Formula, Case, Theory, Remark, "Number of unrestored bonds in the slab between the remaining atoms, after relaxing", "Number of new bonds in the slab between the atoms that remain, after relaxing"
monolayer of MoS2, "one impact of a neutral 25 eV Ar atom, incident along the normal, aimed at a point 0.1 Å from the highest atom, which is S, on a line that passes 0.10 Å from S at the top and 1.73 Å from Mo 1.6 Å below the top, slab at 0 K", r²SCAN molecular dynamics, "not checked against measurements; one trajectory, not a mean", 0.00, 0.00